Calculated properties

Formula & Symmetry & System & Theory & Remark & Result \\
\hline
bare (111)-oriented Rh & - & loss peak (mostly the O-C stretch of CH3 bonded to O) in the infrared difference spectrum (after less before, reacting groups only, field normal to the surface, 20 cm-1 line width) of the step OMe* → O* + CH3* (earlier: OMe is adsorbed alone), in-plane cell area of 1.0 nm² & r2SCAN+rVV10 & not checked against measurements; the product may have lower forms & infrared intensity lost (per cell, as that of one line of the same height) 57 km/mol \\
single Ti adatom at a square-microfacet (A-type) step on the Al(111) surface & - & - & r2SCAN+rVV10 & this method missed its lab check on metal adatoms; the adatom is metastable, as it's lower once it enters or rearranges the surface & adsorption energy at the step's foot, from the free atom (negative if bound) -4.148 eV \\
(Ca, Ta) co-doped monoclinic HfO$_2$ (P21/c) with 6.25% Ca and 12.5% Ta on the cation sites & - & stress-free, Hf$_{26}$Ta$_4$Ca$_2$O$_{64}$ SQS supercell, one configuration & DFT (LDA) & not checked against measurements & mean optical permittivity 5.05 \\
4H-SiC & P63mc & B on C's site next to Mg on Si's site, 4H polytype, charge -2, spin 1/2, on the quasi-cubic site of C and the quasi-cubic site of Si, about C3v symmetry, nucleus: Mg with 3 C at 2.07 Å and 1 B at 2.21 Å, part of the defect, 2.21 Å from the atom with the most spin & r2SCAN on HSE06 geometries & the isotropic part lacks core polarization & isotropic ²⁵Mg hyperfine coupling a -15.1 MHz; axial ²⁵Mg hyperfine coupling b (A∥ = a + 2b) -4.76 MHz \\
amorphous indium gallium oxide with an atomic In:Ga ratio of 3:1 & - & O atom (bonded to 3 In and 1 Ga; 3.92 Å from the defect) at interstitial H (charge -1; as a hydroxyl; nearest metals Ga at 2.3 Å, Ga at 2.4 Å, In at 2.8 Å, In at 3.0 Å and In at 3.1 Å) & DFT-r2SCAN & such values missed their lab check; a learned potential made the glass; it may ionize in a larger cell; metals trap two of the electrons, and in HSE06 such forms are almost never as stable as charge +1 & quadrupole coupling C_Q of ¹⁷O 1.80 MHz; field-gradient asymmetry η 0.64 \\
wurtzite AlN & P63mc & B on Al's site next to Sc on Al's site, charge +1, spin 1/2, about Cs symmetry, nucleus: Al with 4 N at 1.86 to 1.89 Å, 1.89 Å from the atom with the most spin, mean of 2 alike & r2SCAN on HSE06 geometries & the isotropic part lacks core polarization & isotropic ²⁷Al hyperfine coupling a -27.6 MHz; axial ²⁷Al hyperfine coupling b (A∥ = a + 2b) 1.05 MHz \\
CuAu-type In$_{0.5}$Ga$_{0.5}$As & - & Pt$_{Ga}$ defect, chemically ordered alloy, most stable configuration at every charge state & DFT-r2SCAN & the spin is unsure; not checked against measurements & relaxation volume (charge +1, Fermi level at the valence band top) -1.3 Å³; relaxation volume (charge +1, Fermi level at the conduction band bottom) 14.1 Å³; slope of the formation energy with tensile biaxial strain in the (001) plane (charge +1, Fermi level at the valence band top) -89 meV/%; slope of the formation energy with tensile strain under uniaxial stress along [100] of the tetragonal cell (charge +1, Fermi level at the valence band top, minimum over orientations) -107 meV/%; slope of the formation energy with tensile strain under uniaxial stress along [100] of the tetragonal cell (charge +1, Fermi level at the valence band top, maximum over orientations) 19 meV/% \\
vacant O site near the interface of orthorhombic-phase HfO$_2$(100) on amorphous Al$_2$O$_3$ & - & 2.8 Å into the orthorhombic HfO2 from interface 2, at a site bonded to 4 Hf, Fermi level at the VBM of orthorhombic HfO2, against O2 molecules & HISS & one site in one model; a nearby site is lower; a lower state of another sort isn't counted; not checked against measurements & formation energy (charge +2) -2.18 eV \\
amorphous multicomponent oxide with In, Ga and Zn cations in a mole ratio of 3:1:1 & - & Ga atom (bonded to 4 O; 3.56 Å from the defect) at an O vacancy holding one H (charge -1; as H on metal; the missing O was bonded to 4 In; nearest metals In at 2.2 Å, In at 2.3 Å, In at 2.5 Å, In at 2.6 Å and Ga at 3.5 Å) & HSE06 on r2SCAN geometries & such values missed their lab check; a learned potential made the glass; it may ionize in a larger cell; metals trap two of the electrons, and in HSE06 such forms are almost never as stable as charge +1; the sign means little, as η is near 1 & quadrupole coupling C_Q of ⁷¹Ga 25.9 MHz \\
γ-polytype InSe (R3m) where Cd occupies 2% of the In sites, dopant density 3.4 × 10²⁰ cm⁻³ & - & bulk layered crystal, periodic neutral dopants, site beside 3 Se and 1 In (upper half of its layer, along z), undoped r2SCAN+rVV10 lattice, site symmetry 3m, no SOC & r2SCAN on r2SCAN+rVV10 geometries & the same calculation in HSE06 missed its lab check; another form is close in energy, and other methods may prefer it & calculated change in the band gap on doping (between the host-like band edges) -0.009 eV \\
SiF$_3$-Si(SiH$_3$)(GeH$_3$)$_2$ + H$_2$O$_2$ reaction in water (Si-Si bond oxidation, SiGe cluster model) & - & 3 additional explicit water molecules, 1 M etchant, stepwise oxidation & PBE0-D3(BJ)/SMD//B3LYP-D4 & this method missed its lab check; the change with temperature is unreliable & log10 of the Eyring rate per bond in s⁻¹ (80 °C, 1 mol/L of etchant) 4.2 \\
NTa & P$\bar{6}$2m, no. 189 & Pt$_{N}$ defect & DFT-r2SCAN & not checked against measurements; may not be converged with the cell's size & solution energy (against bulk Pt and N2) 7.94 eV \\